Computed values

When a Hf atom (in C9H24HfN3; bonded to 3 N, and to 2 N of the surface) of the adsorbed product of the step N-H* + Hf(NEtMe)4 → N-Hf(NEtMe)3* + HNEtMe on Si(100)(2×1) with 0.5 ML NH2 and 0.5 ML H paired on each dimer, with NH2 confined to one side of the row (adsorption density 0.85 nm⁻²) is calculated with r2SCAN ΔSCF on r2SCAN+rVV10 geometries (remark: not checked against measurements; the product may have lower forms; less sure for a transition metal in a compound), the initial-state part of the Hf 4f7/2 shift (relative to Hf bonded to 4 N in gaseous Hf(NEtMe)4) is 0.26 eV.